Simulation summary

C substituting for N (next to 3 Al and 3 Sc) in Sc2YAl2N5 (R-3m) (20% C) was studied in AM05 (remark: doubtful), where its net spin magnetization integrated over the cell equals 0.275 Bohr magnetons and its max. atomic spin moment m<sub>s</sub> equals 0.159 Bohr magnetons.

The point defect Mn<sub>Zn</sub> (site 2 of 4) in trigonal Cd1 Mg1 O6 Zn4 (P3m1, No. 156) (25% Mn-doped) was studied in r²SCAN, where its net spin magnetization integrated over the cell equals 4.975 Bohr magnetons and its max. atomic spin moment m<sub>s</sub> equals 4.435 Bohr magnetons.

The point defect Va<sub>Ge</sub><sup>0</sup> (site 3 of 5) in trigonal C1 Ge1 (P3m1, No. 156) (calculated in a cell of 30 atoms) was studied in PBEsol (remark: doubtful: the moment doesn't fit the electron count, so bands are partly filled on this k-mesh), where its net spin magnetization integrated over the cell equals 1.512 Bohr magnetons and its max. atomic spin moment m<sub>s</sub> equals 0.352 Bohr magnetons.

A neutral Cu interstitial in hexagonal Na3Sb (P63/mmc) (24-atom cell) was studied in HSE06+D3(BJ) (remark: doubtful), where its net spin magnetization integrated over the cell equals 0.500 Bohr magnetons and its max. atomic spin moment m<sub>s</sub> equals 0.011 Bohr magnetons.

Within PBEsol+U, the point defect Cu<sub>i</sub><sup>0</sup> in monoclinic Cr2 F5 (C2/c, No. 15) (calculated in a cell of 28 atoms) is found to have a net spin magnetization integrated over the cell of 29 Bohr magnetons and a max. atomic spin moment m<sub>s</sub> of 3.788 Bohr magnetons.

Within PBEsol, the point defect N<sub>O</sub> (3-fold site) in fergusonite YNbO<sub>4</sub> (6.25% N-doped) is found to have a net spin magnetization integrated over the cell of 1 Bohr magnetons and a max. atomic spin moment m<sub>s</sub> of 0.502 Bohr magnetons.

Y substituting for Ba in cubic BaF2 (Fm-3m) (1 in 8) was studied in AM05 (remark: doubtful), where its net spin magnetization integrated over the cell equals 0.111 Bohr magnetons and its max. atomic spin moment m<sub>s</sub> equals 0.015 Bohr magnetons.

A neutral Zn vacancy in Cd3ZnSSe3 (R3m) (32-atom cell) was studied in PBE (remark: doubtful: the moment doesn't fit the electron count, so bands are partly filled on this k-mesh), where its net spin magnetization integrated over the cell equals 0.864 Bohr magnetons and its max. atomic spin moment m<sub>s</sub> equals 0.078 Bohr magnetons.

The point defect Ga<sub>Zn</sub> in monoclinic O3 Sn2 Zn1 (P2<sub>1</sub>/m, No. 11) (1 out of 4) was studied in PBE+D3(BJ), where its net spin magnetization integrated over the cell equals 1 Bohr magnetons and its max. atomic spin moment m<sub>s</sub> equals 0.275 Bohr magnetons.

The point defect Te<sub>Cl</sub> in cubic Cl6 Cs2 Re1 (Fm-3m, No. 225) (1 out of 24) was studied in rSCAN, where its net spin magnetization integrated over the cell equals 11 Bohr magnetons and its max. atomic spin moment m<sub>s</sub> equals 2.432 Bohr magnetons.

A neutral Se vacancy (next to 3 Ti) in TiSnS2Se2 (P3m1) (24-atom cell) was studied in LDA (remark: doubtful), where its net spin magnetization integrated over the cell equals 1.961 Bohr magnetons and its max. atomic spin moment m<sub>s</sub> equals 0.432 Bohr magnetons.

A neutral Sb vacancy (site 3 of 3) in Al3AsSb2 (P-4m2) (24-atom cell) was studied in PBE (remark: doubtful), where its net spin magnetization integrated over the cell equals 0.333 Bohr magnetons and its max. atomic spin moment m<sub>s</sub> equals 0.019 Bohr magnetons.

Within r²SCAN+rVV10, the point defect Cu<sub>i</sub><sup>0</sup> in eskolaite (Cr<sub>2</sub>O<sub>3</sub>) (calculated in a cell of 40 atoms) (remark: doubtful) is found to have a net spin magnetization integrated over the cell of 0.003 Bohr magnetons and a max. atomic spin moment m<sub>s</sub> of 2.795 Bohr magnetons.

Within PBE, the point defect Va<sub>Al</sub><sup>0</sup> in cubic Al1 Ba2 O6 Ta1 (Fm-3m, No. 225) (calculated in a cell of 40 atoms) (remark: doubtful: the moment doesn't fit the electron count, so bands are partly filled on this k-mesh) is found to have a net spin magnetization integrated over the cell of 2.391 Bohr magnetons and a max. atomic spin moment m<sub>s</sub> of 0.286 Bohr magnetons.

The point defect Bi<sub>Cd</sub> (site 1 of 3) in trigonal Cd1 Te2 Zn1 (P3m1, No. 156) (1 out of 9) was studied in PBE (remark: doubtful: the moment doesn't fit the electron count, so bands are partly filled on this k-mesh), where its net spin magnetization integrated over the cell equals 0.570 Bohr magnetons and its max. atomic spin moment m<sub>s</sub> equals 0.115 Bohr magnetons.

Within PBE, a vanadium-on-titanium substitution (site 1 of 2) in orthorhombic Hf1 O8 Ti3 (Cmmm, No. 65) (1 out of 6) is found to have a net spin magnetization integrated over the cell of 1 Bohr magnetons and a max. atomic spin moment m<sub>s</sub> of 0.874 Bohr magnetons.

The point defect Ga<sub>Si</sub> in willemite-II Si<sub>3</sub>N<sub>4</sub> (I-43d, No. 220) (1 out of 12) was studied in MS2, where its net spin magnetization integrated over the cell equals 1 Bohr magnetons and its max. atomic spin moment m<sub>s</sub> equals 0.079 Bohr magnetons.

Within PBE, the point defect Mo<sub>Nb</sub> in monoclinic Nb1 O5 Ta1 (Pm, No. 6) (1 out of 4) (remark: doubtful: the moment doesn't fit the electron count, so bands are partly filled on this k-mesh) is found to have a net spin magnetization integrated over the cell of 0.778 Bohr magnetons and a max. atomic spin moment m<sub>s</sub> of 0.347 Bohr magnetons.

The point defect P<sub>O</sub> (site 2 of 2) in tetragonal Hf1 O8 Si2 Ti1 (I-4m2, No. 119) (1 out of 24) was studied in mBJ, where its net spin magnetization integrated over the cell equals 1 Bohr magnetons and its max. atomic spin moment m<sub>s</sub> equals 0.473 Bohr magnetons.

Within PW91, the point defect Ta<sub>W</sub> (site 1 of 2) in trigonal Mo1 S3 Se1 W1 (P3m1, No. 156) (1 out of 6) (remark: doubtful) is found to have a net spin magnetization integrated over the cell of 0.185 Bohr magnetons and a max. atomic spin moment m<sub>s</sub> of 0.031 Bohr magnetons.

Within LDA, the point defect Mn<sub>Cd</sub> in hexagonal CdTe (doped with 25% manganese and biaxially strained by +1.6% in the (0001) plane) is found to have a net spin magnetization integrated over the cell of 5 Bohr magnetons and a max. atomic spin moment m<sub>s</sub> of 4.106 Bohr magnetons.

Within PBE+D3(BJ), a neutral Cl vacancy in CdCl2 (R-3m) (48-atom cell) is found to have a net spin magnetization integrated over the cell of 1 Bohr magnetons and a max. atomic spin moment m<sub>s</sub> of 0.063 Bohr magnetons.

Within PBEsol, Ag substituting for Mn in MnZnS2 (P3m1) (1 in 9) (remark: not the ground state) is found to have a net spin magnetization integrated over the cell of 39 Bohr magnetons and a max. atomic spin moment m<sub>s</sub> of 4.132 Bohr magnetons.

The point defect Va<sub>Zn</sub><sup>0</sup> in spinel LiZnNbO<sub>4</sub> (calculated in a cell of 28 atoms) was studied in PBE, where its net spin magnetization integrated over the cell equals 1.999 Bohr magnetons and its max. atomic spin moment m<sub>s</sub> equals 0.295 Bohr magnetons.

Within PBEsol, the point defect Al<sub>Ge</sub> in α-PbO2-type GeO<sub>2</sub> (1 out of 8) is found to have a net spin magnetization integrated over the cell of 0.991 Bohr magnetons and a max. atomic spin moment m<sub>s</sub> of 0.095 Bohr magnetons.

The point defect Hg<sub>Al</sub> in rhombohedral Al1 N2 Sc1 (R-3m, No. 166) (1 out of 8) was studied in LDA (remark: doubtful), where its net spin magnetization integrated over the cell equals 0.375 Bohr magnetons and its max. atomic spin moment m<sub>s</sub> equals 0.059 Bohr magnetons.

Within PBE, a neutral Bi interstitial in LuBi2O4Cl (P4/mmm) (32-atom cell) (remark: doubtful) is found to have a net spin magnetization integrated over the cell of 0.928 Bohr magnetons and a max. atomic spin moment m<sub>s</sub> of 0.308 Bohr magnetons.

The point defect Va<sub>N</sub><sup>0</sup> (site 3 of 6) in monoclinic Al6 N8 Sn1 Zn1 (Pm, No. 6) (calculated in a cell of 32 atoms) was studied in TPSS (remark: doubtful: the moment doesn't fit the electron count, so bands are partly filled on this k-mesh), where its net spin magnetization integrated over the cell equals 0.704 Bohr magnetons and its max. atomic spin moment m<sub>s</sub> equals 0.068 Bohr magnetons.

Within PBEsol, the point defect Va<sub>In</sub><sup>0</sup> in rhombohedral Al1 In1 O6 Sc2 (R3, No. 146) (calculated in a cell of 40 atoms) is found to have a net spin magnetization integrated over the cell of 3 Bohr magnetons and a max. atomic spin moment m<sub>s</sub> of 0.454 Bohr magnetons.

A neutral Si vacancy in SiGe2N4 (I-42d) (28-atom cell) was studied in r²SCAN+D3(BJ), where its net spin magnetization integrated over the cell equals 4 Bohr magnetons and its max. atomic spin moment m<sub>s</sub> equals 0.563 Bohr magnetons.

The point defect Va<sub>Al</sub><sup>0</sup> (next to 4 As) in trigonal Al4 As2 P1 Sb1 (P3m1, No. 156) (calculated in a cell of 32 atoms) was studied in TPSS (remark: doubtful), where its net spin magnetization integrated over the cell equals 0.924 Bohr magnetons.

Within PBE, the point defect Va<sub>Mg</sub><sup>0</sup> in trigonal Cd1 Mg1 O3 Zn1 (P-3m1, No. 164) (calculated in a cell of 48 atoms) (remark: doubtful) is found to have a net spin magnetization integrated over the cell of 0.448 Bohr magnetons and a max. atomic spin moment m<sub>s</sub> of 0.102 Bohr magnetons.